Crystal; Symmetry; System; Functional; Remark; Result
gas-phase reaction TaMe4 → TaMe3 + Me; -; -; a collision-limit estimate on r2SCAN-D4//PBE0-D3(BJ); "not checked against measurements; a ground state's spin is unsure"; "maximum possible log10 k∞ at 200 °C, k∞ in s⁻¹ -13.3; maximum possible log10 k∞ at 300 °C, k∞ in s⁻¹ -7.8; maximum possible log10 k∞ at 400 °C, k∞ in s⁻¹ -4.0"
2H-MoS2; P63/mmc; As on S's site, in the growth that favours it most, with chemical potentials relative to the elements of -0.19 eV for As and -1.23 eV for S; r2SCAN+rVV10 with HSE06 band edges; not checked against measurements; "formation energy (charge -1, Fermi level at VBM) 1.09 eV; defect formation energy at mid-gap 0.35 eV"